{"formula": "a free-standing (111) film of 3 cation layers cut from monoclinic (P21/c) ZrO2", "case": "bare", "xc": "LDA on r2SCAN+rVV10 geometries", "remark": "not checked against measurements", "surface energy (mean of both faces) [J/m²]": 1.50, "energy relative to the bulk monoclinic (P21/c) phase [meV per cation]": 772.0, "magnitude of the difference between its faces' vacuum levels [eV]": 0.00}